* Cd3PbS4 in Pm-3m: HSE06 (remark: doubtful: it includes the strain energy of another functional's geometry) alloy formation enthalpy from the Fm-3m parent compounds PbS and CdS 61.84 meV atom⁻¹